DD-PBE0 on HSE06 geometries predicts that the Mn-Ca pair (Mn_Ga–Ca_Ga) in wurtzite GaN (charge 0, spin 3/2, about Cs symmetry, nucleus: Ga with 4 N at 1.92 to 1.97 Å, 3.23 Å from the atom with the most spin, mean of 2 alike) (remark: the isotropic part lacks core polarization) has a ⁶⁹Ga isotropic hyperfine coupling of 29.5 MHz and an axial hyperfine coupling constant b of ⁶⁹Ga (with A∥ = a + 2b) of 2.06 MHz.